HSE06 on r2SCAN geometries run on a-Ga-Zn-O (cation ratio Ga:Zn = 2:1), O atom (bonded to 2 Ga and 1 Zn; 2.91 Å from the defect) at an O vacancy (charge +2; the missing O was bonded to 3 Ga; nearest metals Ga at 1.7 Å, Ga at 1.9 Å, Ga at 2.5 Å, Ga at 3.3 Å and Zn at 3.3 Å) (remark: such values missed their lab check; a learned potential made the glass; includes a lasting rearrangement of the glass) finished: ¹⁷O quadrupole coupling C_Q (eQV_zz/h) = 5.91 MHz